Simulation summary

H2 adsorbed on Mo(110) precovered with 1.7 PhMe per nm², periodic surface cell of 1.75 square nanometres
functional: rev-vdW-DF2
remark: the search may have missed a lower arrangement of the layer
net QTAIM charge on the adsorbate: -0.20 e
ΔWF on adsorption: -0.05 eV
highest adsorbate normal-mode frequency (harmonic approximation): 2414 cm-1